Simulation summary

WSTe, sheet, two layers, parallel, S over W by PBE+D3(BJ) (remark: doubtful) => ionisation energy 3.21 eV
Ga2InAlSb4 [No. 115], (1,1) superlattice by DFT (PBE) => volume per atom 31.7 Å³ per atom
Al4P2AsSb [I-4] by RPBE+D3 (remark: doubtful) => m_e* 0.27 m₀
WSeTe, two-dimensional crystal, bilayer, 180° twist, Te above a hollow site by PBE+D3(BJ) (remark: doubtful) => ionisation energy 5.25 eV
PtPdGeSi [No. 6], (2,2) superlattice by DFT (PBE) => heat of formation -0.52 eV atom⁻¹
Li2F [No. 164] by DFT (PBEsol) => density of states within about 0.4 eV of the Fermi energy 0.135 states/eV per atom
Al2GeI2, two-dimensional crystal, parallel bilayer, I-on-Ge stacking by DFT (LDA) => density of states within about 0.2 eV of the Fermi energy 0.221 states/eV per atom, bilayer E_bind per unit area 0.146 J/m2
GaIn2Sb3 [No. 156] by DFT (PBE) => heat of formation -0.12 eV atom⁻¹
CoPtCu2 [P4mm] by DFT (PBE) => volume per atom 12.8 Å³ per atom
manganese arsenide [No. 62] by DFT (PBEsol) => heat of formation -0.33 eV atom⁻¹; vs lab value: MnAs (P63/mmc): formation enthalpy = -59 kJ/mol (single crystal, 298.15 K)
BaSrCuO2Br [R3m], 1 + 1 superlattice by DFT (LDA) => volume per atom 22.7 Å³ per atom
GeBrI, two-dimensional crystal, 2L, θ = 180°, I atop Ge by hybrid DFT (HSE06) (remark: doubtful) => ionisation energy 6.93 eV
SnTiO4 [No. 65], (1,1) superlattice by PET-OMat-S (machine-learned potential) => bulk modulus K 187 GPa
Ga6P5As [No. 8] by GFN1-xTB (tight binding) => bulk modulus K 67 GPa
SnK2GeSb2 [No. 156], (1,1) superlattice by DFT (r2SCAN) => heat of formation -0.37 eV atom⁻¹
AlPt4La2GeSi2 [No. 11], (2,2) superlattice by DFT (PBE) => D_calc 10.52 g/cm^3, average nearest-neighbor distance 2.646 Å, lattice constant a 8.744 Å, b-axis lattice constant 4.364 Å, c 10.04 Å, lattice parameter β (conventional cell) 90.08 degrees
Li3PSe2S2 [No. 42], (1,1) superlattice by DFT (PBE) => directionally averaged hole effective mass (harmonic mean) 1.198 m₀
SnSSe, sheet by r²SCAN+D3(BJ) (remark: doubtful) => ionisation energy 6.65 eV
WFe [No. 221], (1,1) superlattice by DFT (PBEsol) => Hill-averaged Young's modulus 174.1 GPa, ν_H 0.395
ordered Cs0.5Rb0.5O [No. 59], (3,3) superlattice by DFT (PBEsol) => volume per atom 23.5 Å³ per atom
GaInSeS [No. 6], (1,1) superlattice by DFT (PBEsol) => directionally averaged hole effective mass (harmonic mean) 0.426 m₀
TiMoS4 [P-6m2] by rSCAN => density of states within about 0.4 eV of the Fermi energy 0.165 states/eV per atom
HgGeSe2, two-dimensional crystal, 180°-twisted bilayer, Se-on-Se stacking by rev-vdW-DF2 => bilayer E_bind per unit area 0.202 J/m2
vanadium disulfide, two-dimensional crystal, 180°-twisted bilayer, S-on-S stacking by DFT (LDA) => work function 5.76 eV
Sn2Ge2SSeTe2 [No. 6], (2,2) superlattice by B3PW91 => calculated energy band gap 1.18 eV
GaInMn6C2 [No. 225], (1,1) superlattice by DFT (LDA) => volume per atom 10.8 Å³ per atom
CoRh [P4/nmm], 4 + 4 superlattice by PET-OMat-S (machine-learned potential) => volume per atom 12.6 Å³ per atom
3R-MoSe2 [R3m] by PBE+D3(BJ) => volume per atom 19.7 Å³ per atom
Au4Na2KCs [No. 47], (1,1) superlattice by DFT (PBE) => heat of formation -0.25 eV atom⁻¹
VPO3, two-dimensional crystal, bilayer, parallel stacking, O above subsurface O by PBE+D3(BJ) (remark: doubtful: the cells may be in different spin or electronic states, so their differences needn't come from the stated change) => lattice constant a 5.001 Å, average nearest-neighbor distance 1.691 Å, thickness t measured between outermost atomic centres 8.450 Å
SnHfGeSiO8 [No. 3], (2,2) superlattice by AM05 => directionally averaged hole effective mass (harmonic mean) 3.535 m₀
NbTaSrLi2O7 [No. 107], (1,1) superlattice by SevenNet-l3i5 (machine-learned potential) => highest Gamma-point phonon wavenumber of the calculated cell 767.2 cm^-1